Computed values

Crystal; Symmetry; System; Functional; Remark; Result
amorphous In-Zn oxide (In:Zn = 2:1); -; "Zn atom (bonded to 4 O; 3.13 Å from the defect) at interstitial H (charge +1; as a hydroxyl; nearest metals Zn at 2.4 Å, Zn at 2.5 Å, In at 2.6 Å, In at 2.7 Å and In at 2.9 Å)"; HSE06 on r²SCAN geometries; "such values missed their lab check; a learned potential made the glass"; zinc-67 quadrupolar coupling C_Q 17.5 MHz
amorphous phase of In-Ga-Zn-O with 4:2:3 cation stoichiometry; -; "O atom (bonded to 3 In; to 4 In without the defect; 2.94 Å from the defect) at interstitial H (charge -1; as a hydroxyl; nearest metals In at 2.6 Å, In at 2.8 Å, Zn at 2.8 Å, In at 2.9 Å and Zn at 3.0 Å)"; DFT-r2SCAN; "such values missed their lab check; a learned potential made the glass; it may ionize in a larger cell; metals trap two of the electrons, and in HSE06 such forms are almost never as stable as charge +1; the sign means little, as η is near 1"; "NQCC C_Q for ¹⁷O 4.67 MHz; asymmetry parameter η of the electric field gradient tensor 0.98"
the aqueous equilibrium [Cu(NH3)2(H2O)4]²⁺ ⇌ [Cu(NH3)2(OH)(H2O)2]⁺ + H2O + H⁺; -; -; r²SCAN-D4/SMD//B3LYP-D4 with no outer waters and a literature proton hydration energy; "the same calculation in ωB97M-V/SMD missed its lab check; the method's mean absolute error on like measurements is 4.0 log units"; acid ionization constant (pK_a) at 25 °C 6.5
unsupported 6-cation-layer (001) slab cleaved from ferroelectric o-Hf0.5Zr0.5O2 (Pca21); -; polar axis c, Hf and Zr in alternate planes, at +1.5% biaxial strain, bare, faces named by its polarization as cut; one-shot HSE06 on r²SCAN+rVV10 orbitals and geometries; "not checked against measurements; the film left that phase as it relaxed, and what it became depends on the search"; "surface excess energy per unit area, averaged over both sides and referenced to the equally strained crystal 1.422 J/m2; energy difference ΔE relative to the undeformed monoclinic (P21/c) bulk crystal 491.9 meV per cation"
Li + V system (two neutral atoms in free space); -; collision: head-on, energy: CM frame, electronic state: lowest found; scalar-relativistic LDA; not checked against measurements; "apsis of the collision at 1000 eV 0.2551 Å; apsis of the collision at 3000 eV 0.1414 Å"
gas-phase ion-pair formation e⁻ + SnMe(NMe2)3 → SnMe(NMe2)2⁺ + NMe2⁻ + e⁻; -; -; r²SCAN-D4//ωB97X-D3(BJ); not checked against measurements; 0 K thermochemical threshold energy 7.90 eV
C54 TiSi2; Fddd, no. 70; vacancy-assisted diffusion of substitutional As on Si sites, path: the lowest for long-range travel along one line; DFT-PBEsol; not checked against measurements; E_mig 0.90 eV
gaseous InCl3(NCMe); -; name: (acetonitrile)trichloroindium; binary-encounter-Bethe (BEB) theory on Hartree-Fock orbitals with an ωB97M-V threshold; not checked against measurements; "k_iz (Maxwellian, T_e = 2 eV) 3.9e-16 m³/s; k_iz (Maxwellian, T_e = 3 eV) 3.6e-15 m³/s; k_iz (Maxwellian, T_e = 5 eV) 2.5e-14 m³/s; k_iz (Maxwellian, T_e = 10 eV) 1.3e-13 m³/s"